Simulation summary

When TiCu6Zn [No. 12] is calculated with r2SCAN+rVV10, the mass density is 8.47 g/cc, the signed distance to the hull of all other phases (positive above) is 19 meV/atom, the cohesive energy is 4.00 eV per atom and the DOS(EF) is 0.34 per eV per atom.
When BaNdMn2O5 [No. 123] is calculated with DFT-r2SCAN, the mass density is 6.52 g/cc, the signed distance to the hull of all other phases (positive above) is -42 meV/atom and the DOS(EF) is 0.08 per eV per atom.
We ran r2SCAN+rVV10 on ZnIn4P4S [No. 160] and found that its mass density is 4.63 g/cc, its signed distance to the hull of all other phases (positive above) is 38 meV/atom and its cohesive energy is 3.39 eV per atom.
We ran DFT-r2SCAN on LaPtSi2 [Cmcm] and found that its mass density is 8.23 g/cc, its signed distance to the hull of all other phases (positive above) is -23 meV/atom, its cohesive energy is 5.84 eV per atom and its DOS(EF) is 0.33 per eV per atom.
We ran DFT-r2SCAN on Ba8Sr7RuO2(O2)15 [No. 1] and found that its mass density is 5.09 g/cc, its signed distance to the hull of all other phases (positive above) is 102 meV/atom and its cohesive energy is 4.59 eV per atom.
We ran DFT-r2SCAN on Mn3Ni12Sb [No. 229] and found that its mass density is 8.91 g/cc, its signed distance to the hull of all other phases (positive above) is 11 meV/atom, its cohesive energy is 4.43 eV per atom and its DOS(EF) is 0.50 per eV per atom.
We ran r2SCAN+rVV10 on KInSe2 [No. 43] and found that its mass density is 4.13 g/cc and its cohesive energy is 3.31 eV per atom.
When MgMnTi2O6 [No. 146] is calculated with r2SCAN+U, the mass density is 4.26 g/cc and the signed distance to the hull of all other phases (positive above) is 3 meV/atom.
We ran r2SCANh on Zn16Si8O31S [No. 1] and found that its mass density is 4.65 g/cc and its signed distance to the hull of all other phases (positive above) is 53 meV/atom.
We ran r2SCAN+rVV10 on Na4WO5 [No. 2] and found that its mass density is 5.05 g/cc, its signed distance to the hull of all other phases (positive above) is -143 meV/atom and its cohesive energy is 4.92 eV per atom.
When Sc16O15 [No. 166] is calculated with DFT-r2SCAN, the mass density is 4.52 g/cc, the signed distance to the hull of all other phases (positive above) is 86 meV/atom, the cohesive energy is 6.48 eV per atom and the DOS(EF) is 0.48 per eV per atom.
When δ-titanium nitride is calculated with r2SCAN+rVV10, the mass density is 5.45 g/cc, the cohesive energy is 6.88 eV per atom and the DOS(EF) is 0.403 per eV per atom. Experimentally, it has a density of 5.39 g/cm³ (cubic, 298 K, from lattice constants) and a cohesive energy of 6.6 eV per atom (NaCl type).
We ran OFR2 on Fe2Co3 [No. 139] and found that its mass density is 8.70 g/cc and its DOS(EF) is 0.47 per eV per atom.
We ran r2SCAN+rVV10 on Sc5Ga3 [No. 140] and found that its mass density is 4.37 g/cc, its cohesive energy is 4.37 eV per atom and its DOS(EF) is 0.736 per eV per atom.
When Li2LaCu9 [No. 166] is calculated with DFT-r2SCAN, the mass density is 6.93 g/cc, the signed distance to the hull of all other phases (positive above) is 19 meV/atom, the cohesive energy is 3.60 eV per atom and the DOS(EF) is 0.40 per eV per atom.
When Mg2GeSiN4 [No. 31] is calculated with r2SCAN+rVV10, the mass density is 3.85 g/cc, the signed distance to the hull of all other phases (positive above) is 54 meV/atom and the cohesive energy is 5.01 eV per atom.
We ran r2SCAN+rVV10 on Ta3Te4S2 [No. 12] and found that its mass density is 8.22 g/cc, its signed distance to the hull of all other phases (positive above) is 37 meV/atom, its cohesive energy is 5.25 eV per atom and its DOS(EF) is 0.32 per eV per atom.
When cerium monosilicide (CeSi) [No. 62] is calculated with r2SCAN+rVV10, the mass density is 5.79 g/cc, the signed distance to the hull of all other phases (positive above) is -20 meV/atom, the cohesive energy is 5.31 eV per atom and the DOS(EF) is 1.09 per eV per atom. Experimentally, it has a density of 5.67 g/cm³ (X-ray density).
We ran r2SCAN+U on Ni5HfO4(BO3)2 [No. 55] and found that its mass density is 6.10 g/cc and its signed distance to the hull of all other phases (positive above) is 79 meV/atom.
When TiCo5 [No. 65] is calculated with DFT-r2SCAN, the mass density is 8.31 g/cc, the cohesive energy is 4.79 eV per atom and the DOS(EF) is 0.63 per eV per atom.
We ran DFT-r2SCAN on Pt2Si2Sb [No. 194] and found that its mass density is 10.46 g/cc, its signed distance to the hull of all other phases (positive above) is 117 meV/atom, its cohesive energy is 5.12 eV per atom and its DOS(EF) is 0.33 per eV per atom.
We ran DFT-r2SCAN on V8Tc [No. 148] and found that its mass density is 6.98 g/cc, its signed distance to the hull of all other phases (positive above) is -3 meV/atom, its cohesive energy is 4.99 eV per atom and its DOS(EF) is 1.19 per eV per atom.
We ran DFT-r2SCAN on Cu32N [No. 221] (nonmagnetic calculation) and found that its mass density is 9.05 g/cc, its cohesive energy is 3.86 eV per atom and its DOS(EF) is 0.295 per eV per atom.
When Li2Mg3Ga8O16 [No. 6] (nonmagnetic calculation) is calculated with DFT-r2SCAN, the mass density is 5.22 g/cc and the cohesive energy is 4.89 eV per atom.
When B2 ScIr [Pm-3m] is calculated with DFT-r2SCAN, the mass density is 11.88 g/cc, the signed distance to the hull of all other phases (positive above) is -122 meV/atom, the cohesive energy is 6.70 eV per atom and the DOS(EF) is 0.19 per eV per atom.
When HfNi15Ge4 [No. 123] is calculated with DFT-r2SCAN, the mass density is 9.88 g/cc, the signed distance to the hull of all other phases (positive above) is 11 meV/atom, the cohesive energy is 4.87 eV per atom and the DOS(EF) is 0.46 per eV per atom.
When CaMnGeO4 [No. 62] is calculated with r2SCAN+U, the mass density is 4.08 g/cc and the signed distance to the hull of all other phases (positive above) is -16 meV/atom.
When In8Tc(PF6)7F6 [No. 1] is calculated with DFT-r2SCAN, the mass density is 3.66 g/cc, the signed distance to the hull of all other phases (positive above) is 105 meV/atom and the cohesive energy is 4.01 eV per atom.
When TiGe2 [Cmcm] is calculated with DFT-r2SCAN, the mass density is 6.65 g/cc, the signed distance to the hull of all other phases (positive above) is 39 meV/atom, the cohesive energy is 4.55 eV per atom and the DOS(EF) is 0.26 per eV per atom. Measurements on TiGe2 (TiSi2 type, Fddd) find a density of 6.69 g/cm³ (X-ray).
When CaScGaO4 [R3m] is calculated with DFT-r2SCAN, the mass density is 4.12 g/cc, the signed distance to the hull of all other phases (positive above) is 160 meV/atom and the cohesive energy is 5.82 eV per atom.
When InAl7N8 [No. 8] is calculated with r2SCAN+rVV10, the mass density is 3.94 g/cc, the signed distance to the hull of all other phases (positive above) is 45 meV/atom and the cohesive energy is 5.64 eV per atom.
When SrCaSn2 [No. 51] is calculated with DFT-r2SCAN, the mass density is 4.63 g/cc, the signed distance to the hull of all other phases (positive above) is 16 meV/atom, the cohesive energy is 3.36 eV per atom and the DOS(EF) is 0.41 per eV per atom.